DFT results

Calculations on CaMg2H6 [P4/mmm] with vdW-DF-C09 yield an atomic volume of 11.8 Å³/atom.
Calculations on Mg3IrGa3Ge2 [P-62m] with r2SCAN+SOC yield an atomic volume of 17.5 Å³/atom.
Calculations on W2P3 [P-6m2] with r2SCAN (remark: doubtful) yield a (ρλ)_c of 61.99 10⁻¹⁶ Ω m².
With PBEsol, we obtain for Hf2ZrS6 [Cm] (+1% strain applied along the [100] axis) (remark: without LO-TO splitting) a highest Γ-point phonon frequency of 399 cm⁻¹.